Computed values

* NH(ads) on Ir(100), lateral cell area: 1.19 nm²: optB88-vdW//rev-vdW-DF2 (remark: the surface itself rearranges; lies above a mixture of thinner and denser layers in rev-vdW-DF2) mean formation energy per adsorbate (9.2 per nm², against NH3(g) and H2(g)) 0.16 eV
* adlayer of Cp on Al/Cu-terminated η2-CuAl(001) (axes b < c < a), lateral cell area: 1.48 nm²: optB88-vdW//rev-vdW-DF2 (remark: not checked against measurements) mean formation energy per adsorbate (4.7 per nm², against CH4(g) and H2(g)) 5.47 eV